DFT results

Crystal	Symmetry	System	Functional	Remark	Result
NiTeSe (11-20) surface	P3m1, trigonal	9.3 Å thick film	r2SCAN	doubtful: it includes the strain energy of another functional's geometry	surface energy 0.6 J/m²
SiGe2N4	P21/m	-	r2SCAN	-	lattice constant a 7.877 Å; lattice constant b 3.020 Å; lattice constant c 7.900 Å; density 4.660 g/cm³; mean distance to the nearest neighbour 1.774 Å; β of the conventional cell 119.6 °
disilicon dinitride oxide (1 1 0) surface	Cmc21, orthorhombic	9.4 Å thick film	PBE+D3(BJ)	doubtful: it includes the strain energy of another functional's geometry	surface energy 2.0 J/m²
ordered InTe0.5Se0.5	Cm, monoclinic	freestanding sheet, 1 monolayer	LDA	doubtful	ionization potential 5.5 eV
LiTiO2	I41/amd	(100) surface, 4.1 Å film	PBE	-	work function 1.9 eV
Ta3CN2 (0 1 0) surface	Amm2, orthorhombic	13.7 Å thick film	WC	-	density of states within about 0.2 eV of the Fermi level 0.370 states/eV per atom
Cd3PbSe4	Pm-3m	-	PBE	-	density of states within about 0.4 eV of the Fermi level 0.160 states/eV per atom; shear modulus (Hill average) 25.97 GPa; Young's modulus (Hill average) 67.34 GPa; Poisson's ratio (Hill average) 0.296; longitudinal speed of sound in a polycrystal 3.562 km/s; transverse speed of sound in a polycrystal 1.916 km/s
AlNbN2Br2	Pm, monoclinic	freestanding sheet, 1 monolayer	PET-OMAD-S+D3(BJ) (machine-learned potential)	-	cleavage energy 0.5 J/m²